Calculated properties

We ran revPBE0 on SrVF6 (space group R-3m) (remark: without LO-TO splitting) and found that its highest-frequency Γ mode without LO–TO splitting is 632 cm-1. When cubic RuNi3Si8 (space group #221) (under biaxial strain of +2.4% in the (001) plane, other dimensions fixed) is calculated with TPSS, the near-Fermi-level density of states (DOS, window half-width ≈ 0.4 eV) is 0.251 states/eV per atom. We ran DFT (PBEsol) on tetragonal SrLa2Se2F4 (space group #139) and found that its bulk modulus B_0 is 85 GPa. We ran DFT (PBEsol) on orthorhombic LuRu2RhB2 (space group #65) and found that its near-Fermi-level density of states (DOS, window half-width ≈ 0.2 eV) is 0.528 states/eV per atom, its Hill shear modulus is 120.3 GPa, its isotropic Young's modulus in the Voigt–Reuss–Hill (VRH) scheme is 309.9 GPa, its ħω_p (directional average) is 4.183 eV, its bulk resistivity × MFP, directional mean is 12.52 10⁻¹⁶ Ω m² and its ν (Hill average) is 0.287.